Simulation summary

The (1 0 0) surface plane of MgGa5 [C2/m, monoclinic] (d_slab = 9.1 Å) was studied in DFT-PBEsol, where its mean distance to the nearest neighbour equals 2.725 Å, its distance between the film's outermost nuclei equals 7.138 Å and its shortest distance between two atoms equals 2.654 Å.
Within DFT-PBEsol, a slab cut parallel to the (010) plane of WPt3Ni (roughly 14 angstroms thick, using the ordered phase's crystallographic axes, outermost platinum atoms replaced by gold) is found to have a mean distance to the nearest neighbour of 2.655 Å, a height between the outermost atoms of 12.50 Å and a distance from a replaced site to the nearest atom of the rest of the film of 2.738 Å.
Within DFT-HSE06, the (0 1 0) surface plane of ordered In0.2Al0.8P0.4As0.6 [Cm, monoclinic] (d_slab = 8.0 Å) is found to have a mean distance to the nearest neighbour of 2.388 Å, a distance between the film's outermost nuclei of 6.593 Å and a shortest distance between two atoms of 2.319 Å.
Within DFT-r2SCAN, the (001) surface of MoNiB2 [Pnma] (4.5 Å film) is found to have a mean distance to the nearest neighbour of 2.002 Å, a distance between the film's outermost nuclei of 3.468 Å and a shortest distance between two atoms of 1.833 Å.
Within DFT-r2SCAN, the (10-10) surface plane of YbAuIn [P-62m, hexagonal] (d_slab = 6.7 Å) is found to have a mean distance to the nearest neighbour of 2.901 Å, a distance between the film's outermost nuclei of 5.144 Å and a shortest distance between two atoms of 2.837 Å.
Within DFT-r2SCAN, the (0 1 0) surface plane of Ga3NAsSb [Cm, monoclinic] (d_slab = 3.8 Å) is found to have a mean distance to the nearest neighbour of 2.075 Å, a distance between the film's outermost nuclei of 3.358 Å and a shortest distance between two atoms of 1.854 Å.
Within DFT-PBEsol, a slab cut parallel to the (110) plane of Sc2CoGa (approx. thickness 9 Å, Cu instead of the outermost Ga) is found to have a mean distance to the nearest neighbour of 2.532 Å, a height between the outermost atoms of 6.950 Å and a distance from a replaced site to the nearest atom of the rest of the film of 2.602 Å.
Within DFT-HSE06, the (0 0 1) surface plane of CsAuTeSe2 [C2/c, monoclinic] (d_slab = 10.9 Å) is found to have a mean distance to the nearest neighbour of 2.685 Å, a distance between the film's outermost nuclei of 10.56 Å and a shortest distance between two atoms of 2.411 Å.
The (1 1 0) surface plane of Ag4Cu [P4/mmm, tetragonal] (d_slab = 4.0 Å) was studied in DFT-r2SCAN, where its mean distance to the nearest neighbour equals 2.667 Å, its distance between the film's outermost nuclei equals 3.357 Å and its shortest distance between two atoms equals 2.491 Å.
The (0001) surface of Ir3Cu2 [R-3m] (10.7 Å film) was studied in DFT-r2SCAN, where its mean distance to the nearest neighbour equals 2.596 Å, its distance between the film's outermost nuclei equals 8.364 Å and its shortest distance between two atoms equals 2.592 Å.
Within HSE06+D3, a sheet of Bi2Sb2S3Te3 [P2/m] (2 layers) is found to have a mean distance to the nearest neighbour of 2.760 Å, a height between the outermost atoms of 18.00 Å and a mean spacing of the layers of 10.31 Å.
The (10-10) surface plane of PdZn5 [P-62m, hexagonal] (d_slab = 8.2 Å) was studied in DFT-r2SCAN, where its mean distance to the nearest neighbour equals 2.588 Å, its distance between the film's outermost nuclei equals 6.578 Å and its shortest distance between two atoms equals 2.559 Å.
The (1 0 0) surface plane of ordered GaAs0.8Sb0.2 [I-4m2, tetragonal] (d_slab = 4.1 Å) was studied in DFT-HSE06, where its mean distance to the nearest neighbour equals 2.422 Å, its distance between the film's outermost nuclei equals 3.573 Å and its shortest distance between two atoms equals 2.393 Å.
The (0 1 0) surface plane of Ta3MoAs3P [Cm, monoclinic] (d_slab = 8.4 Å) was studied in DFT-r2SCAN, where its mean distance to the nearest neighbour equals 2.492 Å, its distance between the film's outermost nuclei equals 6.925 Å and its shortest distance between two atoms equals 2.343 Å.
The (1 0 0) surface plane of wurtzite-derived Mg2SbN3 [Cmc2_1, orthorhombic] (d_slab = 10.3 Å) was studied in DFT-HSE06, where its mean distance to the nearest neighbour equals 1.985 Å, its distance between the film's outermost nuclei equals 8.419 Å and its shortest distance between two atoms equals 1.933 Å.
The (110) surface of BaPdCuGa2 [P4/nmm] (4.4 Å film) was studied in DFT-r2SCAN, where its mean distance to the nearest neighbour equals 2.591 Å, its distance between the film's outermost nuclei equals 2.820 Å and its shortest distance between two atoms equals 2.441 Å.